DFT results

Crystal & Symmetry & System & Theory & Remark & Result & lab value \\
\hline
BiSbSe3 & - & two-dimensional (2D) nanosheet, +2% uniaxial strain along the shortest lattice vector, other dimensions fixed & DFT (PBE) & - & E_vac − E_VBM 5.73 eV & - \\
wurtzite AlP & P63mc & under uniaxial strain of -1% in the [1-100] direction & GW (G₀W₀@PBE) & - & calculated bandgap energy 2.62 eV & unstrained AlP (F-43m): band gap 2.45 eV (300 K) \\
Cd4SSe2Te & Pm & - & PET-OMat-S+D3(BJ) (machine-learned potential) & - & incompressibility 49 GPa & - \\
Sr3CdIrO6 & R-3c & biaxially strained by +1.6% in the (0001) plane & DFT (LDA) & doubtful & density of states within about 0.4 eV of the Fermi energy 0.366 states/eV per atom; spin polarisation near the Fermi level -31.10 %; strain energy Es 4.654 meV/atom & - \\
Ni2CuSn & F-43m & at 3 GPa & r²SCAN+rVV10 & - & density of states within about 0.2 eV of the Fermi energy 0.514 states/eV per atom; ⟨vF⟩ 6.612 10⁵ m/s & - \\
Tl4TiSnF12 & P-3m1 & - & MACE-MPA-0 (machine-learned potential) & - & atomic volume 17.9 Å³ per atom & - \\
NaYZr2O6 & Amm2 & at 3 GPa & HSE06@PBE & - & calculated minimum direct band gap 5.388 eV & - \\
TaMo3S8 & P-6m2 & biaxially strained by +1.5% in the (0001) plane & GFN1-xTB (tight binding) & doubtful: it relaxed to a cell whose proportions differ from the given one's by over 8% & density of states within about 0.4 eV of the Fermi energy 0.228 states/eV per atom; strain energy Es 4.697 meV/atom; half-trace of the in-plane stress tensor (compression negative) 2.724 GPa & - \\